{"compound": "Ruddlesden-Popper Sr2ZrO4", "space_group": "I4/mmm", "system": "uniaxial [001] strain of -1.6%", "method": "DFT-LDA", "volume [A^3/atom]": 14.8}